Calculations on K(UO2)2(C2O4)2(OH)·2H2O (P21/m, monoclinic) with DFT-HSE06 yield a calculated electronic band gap of 4.33 eV. With DFT-r2SCAN, we obtain for Sc8HfZr2 (C2/m, monoclinic) a Bader partial charge averaged over Sc sites of 0.61 e, a Bader partial charge averaged over Hf sites of -1.88 e and a Bader partial charge averaged over Zr sites of -1.49 e. Calculations on Tl6UO12 (R-3, rhombohedral) with DFT-r2SCAN yield a formation energy per atom of -1.29 eV atom⁻¹. With r2SCAN+rVV10, we obtain for C10H12CuN4O6 (P-1, triclinic) an E above hull of 160 meV per atom, an atomization energy per atom of 4.87 eV atom⁻¹ and a mass density of 1.96 g cm⁻³. Calculations on YZr2Al2 (P4/mbm, tetragonal) with DFT-r2SCAN yield a K0 of 91 GPa. With DFT-r2SCAN, we obtain for Sc3ZrRu (C2/m, monoclinic) an average interband contribution to Im(ε) in the 800–2500 nm range of 38. Calculations on Sc9InAl2 (P4/mmm, tetragonal) with DFT-r2SCAN yield a logarithmic volume derivative of the magnetic moment of 0.47 and a hydrostatic bulk modulus of 65.5 GPa. Calculations on K4V2O5Se2 (C2/m) with DFT-r2SCAN yield a CBM effective mass of 2.30 m_e. With DFT-HSE06, we obtain for Fe2As3Te (Pm, monoclinic) a calculated electronic band gap of 0.00 eV. With r2SCAN+rVV10, we obtain for ZnIn2Se3S (P1) a mean Bader basin volume V_Bader of Zn of 14.4 Å³, a mean Bader basin volume V_Bader of In of 20.2 Å³, a mean Bader basin volume V_Bader of Se of 32.5 Å³ and a mean Bader basin volume V_Bader of S of 29.6 Å³. With DFT-r2SCAN, we obtain for Y2Au4Ga3Ge (P-4m2) a Bader partial charge averaged over Y sites of 1.80 e, a Bader partial charge averaged over Au sites of -1.15 e, a Bader partial charge averaged over Ga sites of 0.30 e and a Bader partial charge averaged over Ge sites of 0.09 e. Calculations on triclinic Gd2Si2O7 with DFT-r2SCAN yield a K0 of 136 GPa. With DFT-r2SCAN, we obtain for Zr2Ir3Si (R-3m, rhombohedral) a K0 of 242 GPa. Calculations on Y2Pd3CuGe4 (P-4m2, tetragonal) with DFT-r2SCAN yield an interband imaginary permittivity ε″ at 0.5 eV of 54, an interband imaginary permittivity ε″ at 0.75 eV of 36, an interband imaginary permittivity ε″ at 1 eV of 26, an interband imaginary permittivity ε″ at 1.25 eV of 20, an interband imaginary permittivity ε″ at 1.5 eV of 20 and an interband imaginary permittivity ε″ at 2 eV of 9.8. With r2SCAN+rVV10, we obtain for ScSeCl (P42/mmc, tetragonal) a V/N of 25.3 Å³ per atom. Calculations on La2ScZrAs4 (P2/m) with DFT-r2SCAN yield a single-crystal elastic constant C11 of 151 GPa, a single-crystal elastic constant C12 of 45.2 GPa, a single-crystal elastic constant C13 of 61.6 GPa, a single-crystal elastic constant C22 of 151 GPa, a single-crystal elastic constant C23 of 61.5 GPa and a single-crystal elastic constant C33 of 147 GPa.